Relaxed structures from a DFT study of interstitial O near the interface of SiO2 on Si(001)

They can include metastable forms and reference structures, such as a clean host or a free molecule. Learned potentials proposed many of the starting structures, and made any amorphous part.

A periodic cell (H6O87Si166, charge +1, net moment 1 μB), relaxed in r2SCAN:
259
Lattice="12.1738 0 0 0 12.1738 0 -0.3008 0.1299 29.8115" pbc="T T T"
O 0.973 8.324 0.009
O 5.984 6.065 0.106
Si 9.376 11.245 0.112
O 3.825 1.392 0.224
Si 2.47 8.946 0.395
Si 2.274 0.928 0.533
O 10.429 10.077 0.479
Si 4.494 5.55 0.628
Si 11.732 7.67 0.622
Si 7.128 10.568 0.624
Si 5.305 1.927 0.697
Si 11.918 3.909 0.724
Si 7.474 6.615 0.664
Si 9.569 3.281 0.89
O 9.902 0.293 1.023
Si 2.336 10.982 1.69
Si 3.532 7.34 1.829
Si 6.128 0.078 1.927
Si 7.215 8.589 1.929
Si 10.916 9.427 1.925
Si 1.125 2.439 1.952
Si 8.426 4.964 2.033
Si 12.115 5.865 1.988
Si 4.833 3.74 2.079
Si 9.675 1.391 2.217
Si 4.188 11.56 3.146
Si 5.34 8.011 3.238
Si 0.527 10.412 3.161
Si 2.931 3.139 3.314
Si 1.778 6.641 3.256
Si 9.05 9.09 3.328
Si 7.817 0.688 3.434
Si 11.593 1.784 3.449
Si 6.658 4.285 3.411
Si 10.259 5.553 3.384
Si 3.561 1.22 4.57
Si 6.006 6.181 4.646
Si 1.141 8.551 4.551
Si 4.767 9.804 4.635
Si 10.89 3.679 4.698
Si 2.375 4.916 4.728
Si 8.457 10.961 4.673
Si -0.036 12.109 4.724
Si 7.22 2.481 4.792
Si 9.666 7.344 4.761
Si 1.79 0.608 6.019
Si 5.345 1.841 6.024
Si 0.531 4.309 6.049
Si 4.215 5.531 6.038
Si 11.535 7.972 6.019
Si 2.945 9.157 5.978
Si 6.61 10.373 6.013
Si 10.274 11.559 6.048
Si 9.079 3.074 6.079
Si 7.817 6.737 6.059
Si 9.682 1.232 7.404
Si 1.153 2.456 7.372
Si 4.792 3.684 7.387
Si 8.447 4.905 7.413
Si -0.06 6.139 7.396
Si 3.579 7.352 7.386
Si 7.221 8.562 7.411
Si 10.894 9.758 7.421
Si 2.37 10.968 7.388
Si 6.001 12.202 7.383
Si 7.834 0.648 8.741
Si 11.505 1.859 8.748
Si 2.966 3.091 8.736
Si 4.185 11.582 8.747
Si 6.622 4.276 8.756
Si 10.286 5.521 8.75
Si 1.763 6.724 8.755
Si 5.407 7.938 8.764
Si 9.059 9.148 8.773
Si 0.542 10.396 8.762
Si -0.061 0.056 10.123
Si 3.577 1.263 10.082
Si 7.252 2.473 10.127
Si 10.91 3.695 10.114
Si 2.373 4.898 10.126
Si 6.012 6.095 10.129
Si 9.653 7.306 10.134
Si 1.135 8.549 10.097
Si 4.802 9.768 10.107
Si 8.45 11.003 10.098
Si 5.397 1.865 11.442
Si 2.967 9.144 11.431
Si 1.766 0.687 11.472
Si 9.083 3.116 11.486
Si 0.567 4.266 11.498
Si 4.191 5.498 11.503
Si 7.838 6.682 11.51
Si 11.492 7.919 11.462
Si 6.625 10.399 11.454
Si 10.268 11.633 11.46
Si 2.374 10.99 12.734
Si 6.01 0.063 12.804
Si 9.699 1.302 12.835
Si -0.03 6.099 12.829
Si 3.57 7.352 12.829
Si 7.215 8.557 12.782
Si 10.839 9.764 12.76
Si 1.181 2.469 12.927
Si 4.798 3.65 12.852
Si 8.466 4.883 12.941
Si 0.537 10.35 14.023
Si 7.827 0.767 14.145
Si 9.002 9.214 14.133
Si 4.172 11.572 14.12
Si 10.371 5.524 14.243
Si 1.788 6.67 14.216
Si 5.403 7.986 14.157
Si 11.498 1.86 14.274
Si 3.045 3.026 14.312
Si 6.574 4.235 14.271
Si 1.305 8.623 15.414
Si 8.399 11.107 15.425
Si 5.954 6.159 15.486
Si 9.693 7.429 15.478
Si 4.902 9.831 15.521
Si -0.093 12.071 15.471
Si 3.611 1.109 15.621
Si 2.486 4.902 15.64
Si 7.131 2.399 15.729
Si 10.92 3.697 15.68
Si 7.91 6.574 16.653
O 0.26 8.549 16.67
Si 1.811 0.1 16.806
Si 3 9.409 16.783
Si 6.509 10.962 16.794
Si 10.237 11.453 16.798
Si 8.857 3.532 16.893
Si 5.545 1.06 17.014
Si 0.647 4.376 16.986
Si 4.307 5.566 17.033
O 8.277 5.051 17.127
Si 10.916 8.491 17.198
O 2.408 10.837 17.318
O 10.397 9.989 17.533
O 0.291 5.834 17.629
H 4.811 4.333 17.709
H 10.012 0.312 17.842
O 7.825 7.61 17.909
O 3.124 8.432 18.105
O 1.283 0.801 18.176
O 1.047 3.402 18.24
O 6.905 10.155 18.18
O 9.107 3.01 18.426
O 10.96 7.744 18.632
Si 4.158 7.301 18.659
Si 7.035 8.672 18.83
Si 11.574 6.28 18.909
O 10.332 5.277 18.983
O 5.544 8.077 18.996
Si 1.584 2.113 19.06
Si 4.607 1.355 19.223
O 3.197 2.205 19.261
Si 9.58 4.013 19.62
O 4.322 12.025 19.805
O 3.693 6.719 20.126
O 5.643 2.127 20.201
O 0.334 6.257 20.204
O 7.848 8.791 20.214
O 0.767 1.951 20.449
O 8.331 4.569 20.447
O 10.657 3.269 20.519
H 2.128 11.002 20.571
O 6.03 5.705 20.817
Si 3.453 11.386 21.047
O 8.023 1.489 21.121
H 2.384 7.885 21.052
O 8.659 11.14 21.117
O 10.608 0.776 21.209
Si 11.524 2.123 21.213
Si 4.663 6.345 21.4
Si 6.554 2.019 21.537
Si 8.111 9.681 21.541
Si 7.225 4.903 21.55
Si 9.096 0.406 21.679
Si 0.508 6.901 21.673
O 1.697 7.99 21.719
O 4.202 10.097 21.675
O 11.307 7.631 22.078
O 3.331 0.346 22.201
O 6.684 3.504 22.168
O 5.013 7.687 22.215
O 3.949 5.23 22.323
O 6.709 9.774 22.325
O 9.203 9.052 22.53
O 5.852 1.045 22.635
Si 5.212 9.245 22.593
O 11.782 2.636 22.726
O 0.768 5.647 22.661
O 7.766 5.832 22.763
Si 4.326 1.121 23.206
O 3.892 2.671 23.171
O 9.975 4.58 23.186
Si 10.384 8.234 23.239
O 8.99 0.469 23.295
Si 3.853 4.217 23.585
Si 10.986 3.5 23.843
Si 8.95 5.645 23.852
O 9.714 7.04 24.116
Si 1.059 5.279 24.196
O 11.289 9.139 24.24
O 4.963 9.428 24.193
O 2.439 4.471 24.314
O 11.28 0.234 24.472
Si 9.823 0.919 24.595
O 4.237 0.437 24.679
O 10.055 2.512 24.716
O 5.029 4.51 24.668
O -0.113 4.298 24.752
O 1.125 6.643 25.047
O 1.684 11.995 24.962
O 4.801 7.049 25.134
O 8.388 5.089 25.254
Si 5.427 8.505 25.446
O 7.054 8.493 25.599
Si 0.209 12.157 25.61
Si 11.177 9.376 25.846
Si 3.076 12.272 25.755
O 9.053 0.455 25.915
Si 4.941 5.613 25.85
O 9.583 9.429 26.104
O -0.248 10.75 26.312
Si 1.11 7.369 26.485
O 2.255 8.514 26.501
O 0.305 1.319 26.57
Si 8.066 9.26 26.614
O 2.906 1.394 26.726
Si 7.749 5.058 26.728
O 6.279 5.726 26.741
O 11.86 8.134 26.655
O 3.296 11.004 26.731
O 3.675 5.251 26.771
O 7.447 10.744 26.828
O 4.815 8.975 26.877
O 7.465 3.536 27.179
Si 3.318 9.476 27.244
Si 8.27 12.087 27.192
Si 1.554 1.929 27.447
O 1.746 3.549 27.618
O 1.383 6.21 27.609
O 8.731 5.86 27.749
O 7.259 1.018 27.785
Si 2.475 5.005 27.809
O 8.165 8.46 28.018
Si 7.288 2.509 28.401
O 9.328 11.723 28.363
Si 8.74 7.139 28.773
O 3.02 9.379 28.841
O 1.278 1.214 28.883
H -0.148 4.277 29.13
O 5.898 2.623 29.247
H 6.035 10.482 29.197
O 8.565 2.788 29.349
O 3.161 5.148 29.279
O 10.269 7.409 29.319

A periodic cell (H6O87Si166, charge -1, net moment 1 μB), relaxed in r2SCAN:
259
Lattice="12.1738 0 0 0 12.1738 0 -0.3008 0.1299 29.8115" pbc="T T T"
O 0.972 8.324 0.004
O 5.981 6.063 0.104
Si 9.368 11.248 0.108
O 3.82 1.385 0.214
Si 2.467 8.949 0.404
Si 2.269 0.92 0.543
O 10.429 10.09 0.478
Si 4.492 5.546 0.64
Si 11.732 7.674 0.633
Si 7.124 10.562 0.629
Si 5.298 1.919 0.701
Si 11.917 3.905 0.735
Si 7.47 6.611 0.672
Si 9.568 3.281 0.896
O 9.883 0.305 1.011
Si 2.331 10.979 1.686
Si 3.527 7.338 1.824
Si 6.123 0.076 1.927
Si 7.213 8.585 1.932
Si 10.915 9.43 1.924
Si 1.125 2.431 1.953
Si 8.422 4.963 2.038
Si 12.11 5.866 1.984
Si 4.829 3.732 2.075
Si 9.67 1.391 2.221
Si 5.334 8.007 3.244
Si 0.522 10.413 3.169
Si 4.183 11.558 3.152
Si 2.927 3.136 3.322
Si 1.773 6.637 3.262
Si 9.048 9.091 3.332
Si 7.813 0.687 3.438
Si 6.651 4.282 3.415
Si 10.257 5.551 3.39
Si 11.591 1.777 3.451
Si 1.132 8.544 4.548
Si 3.553 1.217 4.571
Si 6 6.178 4.647
Si 4.761 9.802 4.636
Si 10.886 3.674 4.696
Si 2.371 4.914 4.728
Si 8.45 10.959 4.673
Si -0.042 12.106 4.729
Si 7.212 2.48 4.794
Si 9.66 7.341 4.763
Si 1.786 0.604 6.027
Si 5.339 1.835 6.03
Si 4.208 5.527 6.045
Si 11.529 7.967 6.026
Si 2.938 9.152 5.978
Si 6.605 10.369 6.02
Si 9.074 3.069 6.082
Si 0.527 4.301 6.055
Si 7.809 6.734 6.064
Si 10.266 11.554 6.055
Si 9.673 1.227 7.408
Si 1.147 2.449 7.379
Si 4.782 3.678 7.393
Si 8.44 4.9 7.416
Si -0.07 6.131 7.399
Si 3.573 7.351 7.386
Si 7.215 8.558 7.417
Si 10.884 9.752 7.426
Si 2.363 10.958 7.39
Si 5.997 12.197 7.389
Si 4.182 11.565 8.75
Si 7.83 0.643 8.754
Si 11.496 1.852 8.757
Si 2.959 3.078 8.751
Si 6.616 4.269 8.763
Si 10.274 5.519 8.762
Si 1.755 6.727 8.754
Si 5.399 7.932 8.774
Si 9.051 9.141 8.785
Si 0.533 10.39 8.769
Si -0.076 0.048 10.133
Si 3.571 1.237 10.091
Si 7.241 2.468 10.139
Si 10.899 3.688 10.121
Si 2.37 4.903 10.121
Si 6.012 6.088 10.137
Si 1.117 8.543 10.106
Si 4.795 9.758 10.121
Si 8.441 10.995 10.113
Si 9.642 7.301 10.154
Si 2.95 9.136 11.439
Si 1.753 0.667 11.481
Si 5.395 1.826 11.457
Si 9.072 3.115 11.503
Si 0.559 4.293 11.489
Si 4.192 5.48 11.502
Si 7.827 6.68 11.54
Si 11.475 7.924 11.488
Si 6.621 10.377 11.473
Si 10.258 11.618 11.48
Si 9.678 1.293 12.844
Si 4.799 3.622 12.846
Si 3.567 7.338 12.819
Si 7.207 8.55 12.829
Si 10.807 9.754 12.807
Si 2.326 10.961 12.762
Si 6.007 12.197 12.835
Si 1.203 2.499 12.888
Si -0.043 6.106 12.858
Si 8.473 4.885 12.972
Si 0.493 10.318 14.089
Si 4.134 11.545 14.122
Si 7.844 0.676 14.188
Si 11.516 1.921 14.197
Si 1.791 6.69 14.218
Si 5.369 7.978 14.17
Si 8.989 9.183 14.211
Si 3.043 3.042 14.315
Si 6.576 4.186 14.262
Si 10.364 5.559 14.307
Si 5.934 6.113 15.438
Si -0.087 12.174 15.384
Si 1.109 8.526 15.472
Si 3.591 1.107 15.608
Si 9.694 7.444 15.618
Si 4.747 9.786 15.552
Si 8.388 11.041 15.553
Si 7.139 2.336 15.72
Si 10.953 3.694 15.666
Si 2.518 4.936 15.651
Si 7.847 6.461 16.676
Si 1.771 0.132 16.779
Si 2.795 9.365 16.848
Si 6.392 10.93 16.842
Si 10.364 11.473 16.767
Si 8.901 3.434 16.86
Si 5.516 1.051 16.995
Si 0.665 4.424 16.968
O 8.274 4.923 17.02
Si 4.326 5.642 17.059
O 11.064 10.063 17.279
O 2.291 10.85 17.319
O 0.302 5.9 17.581
Si 10.238 8.686 17.579
H 4.801 4.398 17.742
H 10.113 0.23 17.901
O 1.252 0.872 18.135
O 7.499 7.177 18.068
O 8.811 9.194 18.076
O 3.087 8.468 18.189
O 1.043 3.478 18.256
O 6.644 10.204 18.264
O 9.194 3.013 18.423
Si 4.256 7.426 18.692
O 11.111 7.873 18.68
Si 7.257 8.697 18.742
O 10.317 5.382 18.912
Si 11.6 6.354 18.863
Si 1.578 2.164 19.034
O 5.598 8.198 19.041
Si 4.591 1.374 19.198
O 3.189 2.237 19.239
Si 9.627 4.084 19.569
O 4.293 12.058 19.805
O 3.74 6.777 20.138
O 5.62 2.149 20.189
O 0.324 6.234 20.185
O 7.778 8.735 20.311
O 0.774 1.981 20.433
O 8.373 4.589 20.424
O 10.727 3.388 20.493
H 2.132 10.988 20.596
O 6.063 5.718 20.812
H 2.405 7.829 21.015
O 10.587 0.849 21.14
O 7.995 1.461 21.079
O 8.71 11.123 21.12
Si 3.456 11.4 21.052
Si 11.525 2.181 21.172
Si 4.718 6.398 21.39
Si 6.547 2.029 21.507
Si 7.26 4.916 21.522
Si 9.1 0.416 21.638
Si 0.509 6.905 21.639
Si 8.108 9.676 21.554
O 1.705 7.984 21.665
O 4.226 10.137 21.705
O 6.722 3.511 22.137
O 11.319 7.648 22.067
O 3.317 0.37 22.202
O 5.085 7.721 22.235
O 3.994 5.282 22.323
O 6.74 9.863 22.399
O 5.846 1.072 22.625
O 0.766 5.661 22.646
O 9.202 9.061 22.57
Si 5.251 9.286 22.604
O 11.777 2.634 22.709
O 7.793 5.828 22.755
Si 4.32 1.15 23.191
O 3.897 2.705 23.153
O 9.985 4.569 23.198
Si 10.394 8.236 23.236
O 9.018 0.515 23.26
Si 3.879 4.254 23.563
Si 11.007 3.496 23.841
Si 8.965 5.643 23.852
O 9.745 7.028 24.117
Si 1.073 5.296 24.177
O 11.306 9.131 24.246
O 4.962 9.441 24.21
O 2.465 4.512 24.295
O 11.288 0.221 24.467
Si 9.838 0.923 24.578
O 4.233 0.47 24.671
O 10.094 2.51 24.738
O -0.081 4.295 24.738
O 5.048 4.518 24.665
O 1.123 6.655 25.038
O 1.687 11.99 24.963
O 4.791 7.054 25.146
O 8.393 5.096 25.257
Si 5.425 8.509 25.451
O 7.054 8.486 25.606
Si 0.212 12.15 25.611
Si 3.082 12.277 25.748
Si 11.182 9.369 25.848
O 9.053 0.444 25.889
Si 4.946 5.614 25.851
O 9.588 9.419 26.105
O -0.246 10.746 26.316
Si 1.118 7.369 26.482
O 2.261 8.517 26.5
O 0.307 1.312 26.57
Si 8.068 9.257 26.615
O 2.905 1.389 26.73
Si 7.753 5.066 26.73
O 6.284 5.736 26.741
O 11.866 8.131 26.662
O 3.311 11.004 26.717
O 3.685 5.232 26.771
O 7.453 10.744 26.818
O 4.819 8.972 26.889
O 7.463 3.546 27.183
Si 3.322 9.479 27.249
Si 8.276 12.089 27.178
Si 1.554 1.921 27.456
O 1.748 3.542 27.619
O 1.395 6.204 27.596
O 8.734 5.869 27.75
O 7.268 1.028 27.761
Si 2.482 4.997 27.811
O 8.164 8.464 28.022
Si 7.287 2.511 28.402
O 9.326 11.726 28.355
Si 8.738 7.144 28.785
O 3.013 9.391 28.84
O 1.273 1.205 28.886
H -0.158 4.273 29.137
O 5.895 2.61 29.243
H 6.033 10.478 29.199
O 8.564 2.79 29.349
O 3.163 5.144 29.279
O 10.267 7.417 29.322

A periodic cell (H6O87Si166, charge -2), relaxed in r2SCAN:
259
Lattice="12.1738 0 0 0 12.1738 0 -0.3008 0.1299 29.8115" pbc="T T T"
O 0.978 8.331 0.005
O 5.989 6.067 0.106
Si 9.377 11.254 0.111
O 3.831 1.391 0.212
Si 2.474 8.955 0.409
Si 2.281 0.925 0.549
O 10.442 10.101 0.482
Si 4.5 5.551 0.646
Si 11.738 7.68 0.638
Si 7.134 10.568 0.634
Si 5.308 1.924 0.707
Si 11.928 3.911 0.741
Si 7.477 6.615 0.679
Si 9.58 3.289 0.903
O 9.888 0.319 1.003
Si 2.341 10.984 1.692
Si 3.536 7.343 1.827
Si 6.134 0.082 1.932
Si 7.223 8.59 1.937
Si 10.926 9.437 1.929
Si 1.138 2.435 1.957
Si 8.432 4.969 2.044
Si 12.12 5.872 1.988
Si 4.84 3.737 2.081
Si 9.68 1.397 2.224
Si 5.345 8.013 3.248
Si 0.533 10.417 3.176
Si 4.194 11.563 3.159
Si 2.938 3.141 3.329
Si 1.783 6.642 3.267
Si 9.059 9.097 3.337
Si 7.825 0.692 3.443
Si 6.662 4.287 3.421
Si 10.268 5.556 3.396
Si 11.602 1.779 3.454
Si 3.565 1.222 4.579
Si 1.144 8.548 4.555
Si 4.773 9.807 4.643
Si 10.899 3.677 4.699
Si 2.383 4.919 4.734
Si 6.012 6.184 4.652
Si 8.462 10.965 4.68
Si -0.03 12.11 4.736
Si 7.224 2.485 4.8
Si 9.673 7.347 4.768
Si 1.798 0.608 6.035
Si 5.352 1.841 6.038
Si 11.541 7.972 6.034
Si 2.95 9.156 5.986
Si 6.618 10.374 6.027
Si 9.089 3.073 6.087
Si 0.539 4.305 6.061
Si 4.221 5.534 6.051
Si 7.822 6.74 6.07
Si 10.278 11.559 6.063
Si 9.687 1.233 7.417
Si 1.159 2.454 7.386
Si 4.795 3.686 7.399
Si 8.457 4.903 7.42
Si -0.057 6.135 7.407
Si 3.586 7.356 7.396
Si 7.228 8.563 7.424
Si 10.898 9.757 7.434
Si 2.375 10.963 7.398
Si 6.011 12.203 7.397
Si 7.846 0.648 8.765
Si 11.509 1.859 8.768
Si 2.972 3.087 8.755
Si 6.633 4.273 8.766
Si 10.287 5.524 8.77
Si 1.766 6.732 8.764
Si 5.413 7.936 8.781
Si 9.065 9.145 8.792
Si 0.546 10.394 8.78
Si 4.197 11.569 8.757
Si -0.061 0.054 10.143
Si 3.582 1.245 10.093
Si 7.255 2.475 10.149
Si 10.915 3.696 10.134
Si 2.381 4.907 10.131
Si 6.029 6.089 10.141
Si 1.131 8.549 10.12
Si 4.808 9.762 10.129
Si 8.46 10.999 10.123
Si 9.66 7.307 10.163
Si 2.967 9.142 11.449
Si 1.772 0.671 11.488
Si 5.405 1.83 11.461
Si 9.085 3.125 11.515
Si 0.569 4.31 11.508
Si 4.207 5.489 11.504
Si 7.843 6.686 11.545
Si 11.488 7.929 11.504
Si 6.638 10.379 11.48
Si 10.278 11.615 11.494
Si 9.691 1.295 12.848
Si 4.806 3.626 12.847
Si 3.576 7.335 12.825
Si 7.233 8.556 12.839
Si 10.852 9.764 12.832
Si 2.327 10.966 12.771
Si 6.017 12.2 12.839
Si 1.214 2.505 12.892
Si -0.006 6.128 12.885
Si 8.492 4.899 12.986
Si 0.554 10.248 14.129
Si 4.145 11.542 14.119
Si 7.854 0.68 14.191
Si 11.531 1.91 14.203
Si 5.381 7.989 14.162
Si 9.017 9.193 14.22
Si 3.047 3.057 14.323
Si 6.582 4.195 14.259
Si 10.384 5.588 14.325
Si 1.807 6.78 14.253
Si 5.925 6.116 15.43
Si -0.076 12.14 15.362
Si 3.588 1.106 15.601
Si 2.507 4.967 15.635
Si 0.901 8.447 15.609
Si 4.727 9.777 15.557
Si 8.392 11.045 15.56
Si 7.14 2.342 15.717
Si 10.955 3.694 15.657
Si 9.699 7.468 15.655
Si 7.835 6.475 16.663
Si 1.771 0.106 16.766
Si 8.9 3.447 16.85
Si 2.729 9.314 16.778
Si 6.38 10.913 16.826
Si 10.365 11.506 16.767
Si 5.517 1.044 16.982
Si 0.666 4.419 16.958
O 8.278 4.936 17.015
Si 4.317 5.642 17.051
O 2.295 10.824 17.283
O 11.02 10.124 17.384
O 0.285 5.872 17.606
Si 10.228 8.712 17.604
H 4.804 4.402 17.733
H 10.107 0.331 17.843
O 1.27 0.837 18.14
O 7.454 7.173 18.061
O 8.79 9.181 18.121
O 1.048 3.45 18.232
O 3.076 8.458 18.154
O 6.622 10.193 18.257
O 9.187 3.026 18.417
Si 4.239 7.432 18.675
O 11.107 7.884 18.701
Si 7.234 8.69 18.747
O 10.29 5.407 18.943
Si 11.585 6.364 18.868
Si 1.58 2.144 19.018
O 5.575 8.198 19.074
Si 4.597 1.375 19.182
O 3.189 2.228 19.246
Si 9.614 4.09 19.567
O 4.31 12.063 19.812
O 3.72 6.779 20.131
O 5.621 2.156 20.181
O 0.313 6.233 20.193
O 7.744 8.727 20.33
O 0.766 1.975 20.418
O 8.358 4.571 20.437
O 10.716 3.387 20.489
H 2.137 10.989 20.582
O 6.054 5.724 20.815
H 2.394 7.833 21
Si 3.458 11.406 21.042
O 10.58 0.847 21.143
O 7.992 1.47 21.091
O 8.693 11.126 21.121
Si 11.52 2.18 21.157
Si 4.704 6.409 21.376
Si 6.538 2.035 21.503
Si 7.246 4.915 21.524
Si 9.092 0.415 21.637
Si 0.507 6.909 21.637
Si 8.095 9.676 21.556
O 1.707 7.983 21.665
O 4.222 10.15 21.717
O 6.701 3.514 22.145
O 11.32 7.655 22.076
O 3.303 0.374 22.198
O 5.072 7.726 22.236
O 3.988 5.292 22.321
O 6.737 9.866 22.421
O 5.835 1.074 22.619
O 9.2 9.072 22.572
Si 5.245 9.289 22.605
O 11.776 2.636 22.697
O 0.763 5.668 22.651
O 7.785 5.825 22.761
Si 4.31 1.153 23.181
O 3.887 2.709 23.154
O 9.989 4.578 23.195
Si 10.389 8.243 23.236
O 9.017 0.506 23.263
Si 3.877 4.261 23.556
Si 11.009 3.498 23.828
Si 8.963 5.646 23.848
O 9.737 7.035 24.117
Si 1.072 5.298 24.177
O 4.954 9.441 24.215
O 2.468 4.52 24.299
O 11.301 9.135 24.252
O 11.289 0.225 24.471
Si 9.837 0.925 24.574
O 4.227 0.473 24.665
O 10.093 2.513 24.726
O -0.079 4.289 24.733
O 5.048 4.52 24.661
O 1.117 6.653 25.046
O 1.684 11.991 24.967
O 4.791 7.055 25.151
O 8.401 5.096 25.258
Si 5.423 8.512 25.452
O 7.052 8.492 25.611
Si 0.211 12.154 25.616
Si 3.083 12.279 25.745
Si 4.948 5.613 25.849
O 9.058 0.452 25.891
Si 11.181 9.371 25.853
O 9.587 9.421 26.113
O -0.248 10.749 26.321
Si 1.118 7.371 26.487
O 2.261 8.52 26.502
O 0.309 1.314 26.577
Si 8.066 9.261 26.62
O 2.908 1.391 26.728
Si 7.759 5.071 26.73
O 6.288 5.734 26.737
O 11.868 8.135 26.668
O 3.314 11.006 26.713
O 3.691 5.231 26.774
O 7.455 10.752 26.819
O 4.819 8.973 26.892
O 7.472 3.55 27.187
Si 8.283 12.094 27.18
Si 3.323 9.483 27.25
Si 1.559 1.923 27.46
O 1.754 3.544 27.623
O 1.401 6.207 27.602
O 8.737 5.879 27.749
O 7.279 1.033 27.768
Si 2.489 4.999 27.816
O 8.163 8.47 28.027
Si 7.298 2.517 28.409
O 9.334 11.725 28.355
Si 8.742 7.15 28.79
O 3.015 9.398 28.84
O 1.284 1.205 28.89
H -0.15 4.277 29.141
O 5.906 2.616 29.247
H 6.046 10.484 29.202
O 3.172 5.147 29.281
O 10.272 7.426 29.323
O 8.575 2.8 29.352
